Formula & Space group & Case & Method & Remark & Result \\
\hline
trigonal Fe$_3$Co$_4$Ni$_2$Ga$_3$ & P$\bar{3}$m1 & - & PET-OMat-S (machine-learned potential) & - & heat of formation -0.21 eV per atom \\
wurtzite cadmium(II) selenide & - & under biaxial strain of -0.75% in the (0001) plane & SevenNet-0+D3(BJ) (machine-learned potential) & - & softest optical mode frequency at q = 0 (negative if unstable) 31.50 cm⁻¹ \\
monoclinic caesium lithium molybdate & Cm & - & GGA-PBEsol & - & avg. 1NN shell distance (Cs site) 3.214 Å \\
Fe2Ni & I4/mmm & - & GGA-PBE & - & magnetic moment 1.89 μ_B/atom \\
trigonal Ni$_2$Zn$_2$Ta$_2$O$_9$ & P$\bar{3}$c1 & - & PBE+U & - & magnetic moment 0.00 μ_B/atom \\
AuCu9In2 & P3m1 & - & SevenNet-l3i5 (machine-learned potential) & - & V/N 14.4 Å³/atom \\
monoclinic BaSeS & Cc & - & DFT-LDA & without LO-TO splitting & highest phonon wavenumber at q = 0 (without LO–TO splitting) 328 cm⁻¹ \\
rhombohedral Mn$_2$SeTe & R3m & FM state & DFT-LDA & - & magnetic moment 2.40 μ_B/atom \\